Calculated properties

RhPt [R-3m, No. 166], neutral Pt-on-Rh antisite defect, 32-atom simulation cell, Pt-rich chemical potentials by DFT-PBEsol => formation enthalpy -0.04 eV
cubic perovskite BaSnO3, neutral Ba-site vacancy, 35-site supercell, all Δμ = 0 relative to the elemental phases by MACE-MPA-0 (machine-learned potential) => formation enthalpy 7.99 eV
θ-TaN [P-6m2], neutral H interstitial, 36-atom cell, Ta-rich by MS2 (remark: doubtful: it includes the strain energy of another functional's geometry) => formation enthalpy 1.04 eV
Sn3GeO8 [Cmmm, No. 65], neutral Sn-site vacancy (site 1 of 2), 24-site supercell, all Δμ = 0 relative to the elemental phases by MACE-MPA-0 (machine-learned potential) => formation enthalpy 10.95 eV
GeSi7 [P-43m, No. 215], neutral Si-site vacancy (next to 4 Si), 32-atom simulation cell, Ge-rich chemical potentials by DFT-PBE => formation enthalpy 3.46 eV
Ca3Al2Ge2 [Immm], neutral Ge interstitial, 35-atom cell, from the pure elements by DFT-PBE => formation enthalpy 1.04 eV
ferroelectric NaNO2, neutral O-site vacancy, 32-site supercell, all Δμ = 0 relative to the elemental phases by PBE+D3(BJ) (remark: doubtful: it includes the strain energy of another functional's geometry) => formation enthalpy 2.80 eV
Cu2Co2AsSb [P4mm, No. 99], neutral Cu-site vacancy (next to 4 As, 4 Co and 1 Sb), 24-site supercell, all Δμ = 0 relative to the elemental phases by DFT-PBE => formation enthalpy -0.05 eV
MnAs2O6 [P-31m], neutral Mn interstitial, 27-atom cell, from the pure elements by DFT-r2SCAN (remark: doubtful: it includes the strain energy of another functional's geometry) => formation enthalpy 1.19 eV
AlGaN2 [P-4m2, No. 115], neutral Ga-site vacancy, 32-site supercell, all Δμ = 0 relative to the elemental phases by DFT-r2SCAN (remark: doubtful: the cell, or its vacuum, may be too small for this result) => formation enthalpy 7.13 eV
Na2LiRh3O6 [C2/m, No. 12], neutral Rh-on-Na antisite defect, 36-site supercell, all Δμ = 0 relative to the elemental phases by r2SCAN+D3(BJ) (remark: doubtful: it includes the strain energy of another functional's geometry) => formation enthalpy 4.89 eV
Ge2STe [Cm, No. 8], neutral Te-on-S antisite defect (site 1 of 2), 32-site supercell, all Δμ = 0 relative to the elemental phases by DFT-PBEsol => formation enthalpy 0.56 eV
FeNi2O4 [I4_1/amd, No. 141], neutral Ni-on-Fe antisite defect, 28-site supercell, all Δμ = 0 relative to the elemental phases by DFT-PBE (remark: doubtful: the cells may be in different spin or electronic states, so their differences needn't come from the stated change) => formation enthalpy -2.67 eV
W3MoGeSi7 [Pm], neutral Si vacancy (site 6 of 7), 24-atom cell, from the pure elements by DFT-r2SCAN => formation enthalpy 2.88 eV
wurtzite GaN, neutral Ga-site vacancy, 36-atom simulation cell, N-rich chemical potentials by DFT-PBE => formation enthalpy 6.00 eV
SnGe6Si [P3m1, No. 156], neutral interstitial Ge, 32-site supercell, all Δμ = 0 relative to the elemental phases by MACE-MPA-0 (machine-learned potential) => formation enthalpy 2.19 eV
Si3CGe2 [Cm, No. 8], neutral C-site vacancy, 30-site supercell, all Δμ = 0 relative to the elemental phases by DFT (LDA) (remark: doubtful: it includes the strain energy of another functional's geometry) => formation enthalpy 0.99 eV
InAl5N6 [R3, No. 146], neutral Al-site vacancy (site 2 of 3), 24-site supercell, all Δμ = 0 relative to the elemental phases by AM05 (remark: doubtful: it includes the strain energy of another functional's geometry) => formation enthalpy 9.81 eV
zinc-blende SiGe [F-43m], neutral Li interstitial, 54-atom cell, Si-rich by TPSS (remark: doubtful: it includes the strain energy of another functional's geometry) => formation enthalpy 0.38 eV
RuIr [P-6m2, No. 187], neutral Ru-site vacancy, 36-atom simulation cell, Ru-rich chemical potentials by DFT (LDA) => formation enthalpy 2.00 eV
cubic SrHfO3, neutral interstitial O, 40-site supercell, all Δμ = 0 relative to the elemental phases by DFT-PBE => formation enthalpy 2.08 eV
anduoite (RuAs2), neutral As-on-Ru antisite defect, 24-atom simulation cell, Ru-rich chemical potentials by DFT-r2SCAN => formation enthalpy 5.06 eV
Al3InSb2As2 [Pmm2], neutral Al vacancy (site 3 of 3), 32-atom cell, from the pure elements by PET-OMat-S (machine-learned potential) => formation enthalpy 2.58 eV
In2Ga2Se3Te [P3m1, No. 156], neutral In-on-Ga antisite defect (next to 1 In and 3 Se), 32-site supercell, all Δμ = 0 relative to the elemental phases by PET-OMat-S+D3(BJ) (machine-learned potential) => formation enthalpy -0.02 eV
MoWS4 [P-6m2], neutral Mo vacancy, 24-atom cell, from the pure elements by PBE+D3(BJ) => formation enthalpy 6.92 eV
AlN, neutral N-on-Al antisite defect in a sheet, 32-atom simulation cell, N-rich chemical potentials by PET-OMat-S (machine-learned potential) => formation enthalpy 5.92 eV
W2MoN3 [P3m1, No. 156], neutral W-site vacancy (site 1 of 4), 48-site supercell, all Δμ = 0 relative to the elemental phases by DFT-r2SCAN (remark: doubtful: it includes the strain energy of another functional's geometry) => formation enthalpy 1.15 eV
C15 SrPt2, neutral H interstitial, 24-atom simulation cell, Pt-rich chemical potentials by DFT-PBEsol (remark: doubtful: it includes the strain energy of another functional's geometry) => formation enthalpy -0.04 eV
InGaPSb [R3m, No. 160], neutral Ga-site vacancy, biaxially strained by -0.75% in the (0001) plane (ordered-cell indices), supercell of 28 atoms, chemical potentials of the pure elements by MACE-MPA-0 (machine-learned potential) => formation enthalpy 1.30 eV
Rb2MoAgCl6 [Fm-3m, No. 225], neutral Rb-site vacancy, 30-site supercell, all Δμ = 0 relative to the elemental phases by DFT-PBEsol (remark: doubtful) => formation enthalpy 3.31 eV
Sc2ZnSiO6 [P21/c], neutral Si vacancy, 40-atom cell, from the pure elements by optB88-vdW (remark: doubtful: it includes the strain energy of another functional's geometry) => formation enthalpy 12.77 eV
Y3Au2 [P4/mbm, No. 127], neutral Au-site vacancy, 30-atom simulation cell, Au-rich chemical potentials by MACE-MPA-0 (machine-learned potential) => formation enthalpy 2.39 eV